a-SiO₂ surface at a coverage of 4.1 OH/nm², band of the O-H stretch of weakly hydrogen-bonded OH bonded to Si (the lower in wavenumber of 2 such; one mode per cell) at the reacting site before the step O-H* + O-MoCl4* → (O)2MoCl3* + HCl (earlier: MoCl5 binds at O-H and loses Cl as HCl), cell covering 1.5 square nanometres | r²SCAN+rVV10 (remark: not checked against measurements; one small patch, and a learned potential made the glass) | infrared intensity I_⊥ (per cell, field perpendicular to the surface plane): 120 km/mol
clean Si(001)-2×1, band of the Si-Si stretch of SiH2 bonded to two Si (mixed with the motion of the slab's own bonds; the lower in wavenumber of 2 such; one mode per cell) at the reacting site after the step SiH2(g) → SiH2* (at the two atoms of one dimer (bare Si and bare Si)), 2.4 nm² cell | r²SCAN+rVV10 (remark: not checked against measurements; this method's intensities are noisy on Si and Ge, and weak ones by twofold or more; the product may have lower forms; less sure, as it couples to atoms that were held) | infrared intensity I_⊥ (per cell, field perpendicular to the surface plane): 0.0 km/mol